- interstitial copper near the interface between amorphous HfO2 and the underlying amorphous InGaZn4O7, 1.7 Å into amorphous InGaZn4O7 from interface 2, bonded to 4 O at charge +3 and to 3 O + 2 Zn at charge +1: DFT-HSE06 (remark: one site in one model; the defect moves or rebonds away from this site; its depth differs with its charge) net magnetic moment (spin only) in charge state +2 1 μ_B, nearest-neighbour distance of the Cu atom (Cu–O), q = +2 1.890 Å, atomic charge of Cu in the intrinsic atomic orbital basis, charge state +2 1.26 e, maximum on-site spin moment from Hirshfeld partitioning, on Cu, charge state +2 0.72 μ_B
- W-on-Hf substitution near the interface between an amorphous HfO2 overlayer and a WSe2 monolayer, layer: amorphous HfO2, distance from interface 1: 1.8 Å, bonded atoms: 5 O: HSE06+D3(BJ) (remark: one site in one model) net magnetic moment (spin only) in charge state -2 0.00 μ_B, nearest-neighbour distance of the W atom (W–O), q = -2 1.806 Å, atomic charge of W in the intrinsic atomic orbital basis, charge state -2 1.00 e
- V_O near the a-La2O3/a-SiO2 interface, mixed La/Si coordination (1 La, 2 Si), 1.5 Å inside a-SiO2 from interface 2: DFT-HSE06 (remark: one site in one model) net magnetic moment (spin only) in charge state +2 0.00 μ_B, shortest Si-La internuclear distance across the vacancy with the defect in charge state +2 3.56 Å
- C atom in an interstitial position near the boundary between nitrided SiO2 and 4H-SiC polar faces, 5.6 Å into the amorphous SiO2 from interface 1, the Si face, (0001), of 4H-SiC against nitrided SiO2, bonded to 1 O + 1 Si at charge +2, bonded to 1 O + 2 Si at charge -1: DFT-HSE06 (remark: one site in one model) net magnetic moment (spin only) in charge state +1 1 μ_B, nearest-neighbour distance of the C atom (C–O), q = +1 1.169 Å, atomic charge of C in the intrinsic atomic orbital basis, charge state +1 -0.02 e, maximum on-site spin moment from Hirshfeld partitioning, on O, charge state +1 0.42 μ_B
- N substituting for Si, plus added H, near the SiO2/Si(001) interface in structural model 2, 3.1 Å on the silicon side of interface no. 1: DFT-HSE06 (remark: one site in one model) net magnetic moment (spin only) in charge state 0 0.00 μ_B
- germanium dangling bond with three germanium neighbors after fluorine addition, close to the interface of GeO2 with Ge(001), 0.8 Å on the germanium side of interface no. 1: DFT-HSE06 (remark: one site in one model) net magnetic moment (spin only) in charge state 0 0.00 μ_B, nearest-neighbour distance of the F atom (F–Ge), q = 0 1.744 Å, atomic charge of F in the intrinsic atomic orbital basis, charge state 0 -0.52 e
- single Br atom on free-standing graphene with a divacancy whose 4 edge carbons are substituted by N, in the landing configuration: HSE06-D3(BJ) on r2SCAN+rVV10 geometries total magnetization 1 μ_B
- an O vacancy with added H near the interface of HfO2 on Si(001), 6.5 Å into the amorphous HfO2 from interface 1, the upper (001) face of Si against HfO2: DFT-HSE06 (remark: one site in one model; the passivant doesn't stay bonded at the defect; its depth differs with its charge) net magnetic moment (spin only) in charge state +2 1 μ_B, nearest-neighbour distance of the H atom (H–O), q = +2 0.979 Å, atomic charge of H in the intrinsic atomic orbital basis, charge state +2 0.37 e, maximum on-site spin moment from Hirshfeld partitioning, on Hf, charge state +2 0.27 μ_B